Relaxed structures from a DFT study of these cases:
- a Ga dangling bond (backed by three N) with added OH near the interface of SiO2 on GaN(1-100)
- a Ga dangling bond (backed by three N) near the interface of SiO2 on GaN(1-100)

They can include metastable forms and reference structures, such as a clean host or a free molecule. Learned potentials proposed many of the starting structures, and made any amorphous part.

A periodic cell (Ga80H4N80O71Si35, charge -1, net moment 1 μB), relaxed in HSE06:
270
Lattice="12.7344 0 0 0 10.3688 0 -0.7418 0.9081 25.2844" pbc="T T T"
N 10.885 4.683 0.43
N 4.554 4.821 0.548
Ga 10.892 2.711 0.61
Ga 1.376 8.027 0.638
N 1.45 10.016 0.603
Ga 1.386 2.772 0.687
N 7.71 4.595 0.684
N 1.372 4.724 0.661
Ga 10.917 7.925 0.682
Ga 7.727 8.006 0.695
N 10.829 9.881 0.688
Ga 4.576 2.864 0.782
Ga 4.537 8.036 0.792
N 4.609 9.994 0.819
Ga 7.719 2.684 0.939
N 7.688 9.981 0.904
Ga 12.507 0.219 1.518
Ga 12.468 5.401 1.488
N 12.498 2.166 1.576
Ga 9.325 5.344 1.557
Ga 6.146 5.405 1.62
Ga 2.957 5.452 1.566
N 9.323 7.293 1.627
N 12.534 7.356 1.6
Ga 9.325 0.199 1.75
Ga 2.976 0.262 1.695
N 9.385 2.141 1.728
N 2.97 2.213 1.671
N 6.144 7.349 1.666
N 2.915 7.394 1.66
Ga 6.13 0.25 1.835
N 6.094 2.191 1.815
Ga 12.485 2.795 3.423
N 9.318 4.747 3.417
N 2.946 4.781 3.408
N 12.474 4.755 3.35
Ga 12.502 7.979 3.435
N 12.501 9.943 3.38
Ga 2.942 2.826 3.498
Ga 9.343 2.797 3.53
N 6.121 4.775 3.463
Ga 9.32 7.942 3.471
Ga 2.918 7.99 3.497
Ga 6.131 7.967 3.514
N 2.938 9.95 3.492
N 9.32 9.9 3.536
Ga 6.12 2.826 3.599
N 6.12 9.919 3.599
Ga 1.325 5.392 4.333
Ga 1.326 0.215 4.374
Ga 10.934 0.192 4.39
N 10.934 2.148 4.411
N 1.333 2.172 4.374
N 4.51 2.167 4.447
N 7.742 2.156 4.441
Ga 4.518 5.408 4.388
Ga 7.733 5.388 4.385
Ga 10.914 5.386 4.352
N 1.328 7.344 4.398
N 7.732 7.332 4.408
N 10.925 7.336 4.383
N 4.514 7.353 4.407
Ga 4.51 0.212 4.456
Ga 7.735 0.196 4.459
Ga 1.323 2.793 6.218
Ga 10.902 2.79 6.243
N 1.317 4.747 6.182
N 7.72 4.745 6.223
N 10.891 4.744 6.199
N 4.518 4.753 6.224
Ga 1.318 7.973 6.236
Ga 10.908 7.967 6.229
N 1.322 9.93 6.21
N 10.911 9.923 6.224
Ga 4.514 2.8 6.269
Ga 7.726 2.792 6.271
Ga 4.506 7.971 6.255
Ga 7.721 7.967 6.251
N 4.502 9.924 6.268
N 7.717 9.921 6.274
N 2.91 2.146 7.143
Ga 2.905 5.383 7.124
Ga 6.123 5.381 7.146
Ga 12.469 5.379 7.146
N 6.111 7.33 7.14
N 9.325 7.33 7.149
N 6.12 2.15 7.161
N 12.482 2.146 7.163
N 9.317 2.152 7.184
Ga 9.311 5.378 7.16
N 2.898 7.335 7.161
N 12.482 7.332 7.193
Ga 2.901 10.561 7.155
Ga 6.107 10.561 7.158
Ga 9.322 10.565 7.154
Ga 12.485 10.56 7.16
Ga 2.912 2.781 8.966
Ga 6.12 2.792 8.991
Ga 9.294 2.792 9.026
Ga 12.458 2.784 8.991
N 2.891 4.733 8.956
N 6.125 4.741 8.986
N 9.298 4.739 9.006
N 12.443 4.738 8.993
Ga 6.103 7.949 8.983
Ga -0.265 7.957 9.045
Ga 2.878 7.96 9.009
Ga 9.313 7.969 8.987
N -0.262 9.912 8.999
N 2.89 9.911 8.989
N 6.093 9.908 8.978
N 9.309 9.928 8.98
N 7.727 7.322 9.845
N 1.325 2.112 9.879
N 4.513 2.115 9.867
N 7.692 2.16 9.95
Ga 1.304 5.381 9.891
Ga 4.504 5.379 9.853
N 4.469 7.326 9.865
Ga 1.318 10.522 9.929
Ga 4.497 10.53 9.878
Ga 7.691 10.569 9.857
Ga 10.886 10.563 9.908
N 10.886 2.157 9.963
Ga 7.711 5.379 9.952
Ga 10.863 5.364 9.972
N 1.31 7.331 10.034
N 10.883 7.317 9.979
N 4.489 4.698 11.645
N 7.669 9.929 11.648
Ga 1.322 2.782 11.657
Ga 4.518 2.774 11.664
N 1.275 4.736 11.707
Ga 4.562 7.917 11.722
Ga 7.629 7.963 11.682
N 4.479 9.886 11.726
N 10.88 9.902 11.722
Ga 7.671 2.812 11.801
Ga 10.883 2.814 11.799
N 7.737 4.733 11.813
Ga 10.836 7.952 11.806
N 1.318 9.862 11.799
N 10.83 4.763 11.851
Ga 1.289 7.913 11.928
N 6.114 7.239 12.436
N 2.912 2.089 12.59
N 9.284 2.105 12.643
Ga 2.919 5.294 12.573
Ga 6.072 5.397 12.64
Ga 2.919 10.499 12.614
Ga 6.107 10.533 12.593
Ga 9.251 10.543 12.568
N -0.21 2.09 12.651
N 6.053 2.129 12.72
N 9.193 7.405 12.718
Ga -0.298 10.496 12.696
Ga -0.281 5.32 12.768
N 2.954 7.238 12.822
Ga 9.243 5.428 12.855
N -0.339 7.282 12.947
H 9.292 2.352 13.633
O 2.846 4.399 14.143
Si 2.889 2.817 14.199
O 5.879 4.411 14.176
O 9.123 9.8 14.193
Si 0.031 2.711 14.271
Si 5.749 2.832 14.329
O -0.183 4.291 14.275
Si 9.075 8.207 14.305
O -0.329 9.606 14.285
O 6.098 9.894 14.252
O 2.922 9.316 14.413
Si 3.374 7.662 14.457
Si 12.03 8.074 14.543
O 9.311 5.126 14.675
O 1.507 2.233 14.826
O 4.935 7.561 14.781
O 4.272 2.305 14.854
O 10.486 7.765 14.974
O 11.667 1.9 15.121
O 7.669 7.818 15.052
Si 6.204 8.558 15.086
H 2.943 9.769 15.281
O 6.743 2.263 15.445
O 2.701 6.791 15.639
O 0.075 7.494 15.829
Si 9.306 4.788 16.24
O 10.27 3.53 16.537
Si 11.331 2.358 16.622
O 5.843 9.015 16.606
O 7.859 4.247 16.728
Si 7.281 2.757 16.876
O 8.293 1.571 17.238
Si 2.893 6.453 17.236
O 3.245 9.884 17.162
O -0.074 2.97 17.293
O 9.73 5.926 17.322
O 10.812 1.062 17.444
Si 0.222 7.696 17.428
Si 4.58 8.975 17.578
O 0.723 9.211 17.709
O 3.412 5 17.751
O 4.016 7.48 17.771
O 1.427 6.702 17.887
O 6.231 2.826 18.079
Si 1.976 10.079 18.222
Si 9.423 1.165 18.276
O 11.598 7.443 18.259
O 1.511 1.229 18.353
Si 0.66 2.56 18.663
Si 10.215 6.679 18.663
O 5.138 9.558 18.927
O 9.022 10.179 18.999
O 1.651 3.71 19.124
Si 3.175 4.165 19.142
O 9.001 7.651 19.149
O 9.645 2.36 19.348
O 4.121 2.871 19.362
Si 5.708 2.64 19.579
O 2.483 9.596 19.656
O -0.434 2.467 19.826
O 10.566 5.761 19.971
Si 8.646 8.98 19.998
O 6.096 1.21 20.205
Si 5.759 10.013 20.314
Si 10.83 2.355 20.458
O 3.387 5.026 20.472
O 7.114 9.147 20.518
O 6.361 3.659 20.637
O 3.587 7.52 20.772
Si 3.152 9.038 21.007
O 10.822 0.899 21.103
O 8.343 5.267 21.176
O 5.71 6.081 21.21
Si 9.954 5.12 21.336
O 9.557 9.007 21.328
O 10.483 3.591 21.426
Si 4.09 6.136 21.372
O 4.541 9.815 21.377
Si 6.805 4.919 21.519
O -0.639 8.957 21.817
Si 10.771 9.886 21.915
O 2.014 9.071 22.111
O 10.447 5.779 22.756
Si 0.598 9.255 22.834
O 3.582 5.929 22.914
O 6.728 4.707 23.125
O 0.334 10.847 23.119
O 10.575 10.375 23.43
O 2.629 0.863 23.84
O 8.223 11.037 23.833
O 8.301 6.582 23.93
O 5.438 11.071 23.9
Si 9.902 6.454 24.135
O 5.658 6.824 24.133
Si 6.921 5.852 24.249
O 0.576 8.4 24.187
Si 9.746 1.018 24.335
Si 1.098 1.267 24.275
Si 4.058 6.634 24.294
O 10.088 2.581 24.375
O 0.788 2.828 24.365
O 10.449 7.913 24.406
Si 4.029 1.282 24.5
O 4.058 2.876 24.525
O 3.495 8.107 24.485
H 7.058 8.733 24.463
Si 6.868 1.169 24.553
O 6.957 2.743 24.647
H 0.647 5.973 24.982
